Calculated properties

With PET-OMat-S (machine-learned potential), we obtain for a TaRu(110) slab (Cmmm, #65) (thickness t = 9.0 Å) a surface energy of 2.03 J/m2.

Calculations on Ge7Si3C4 (Cm) with DFT (LDA) yield a density of states within about 0.4 eV of the Fermi level of 0.155 states/eV per atom.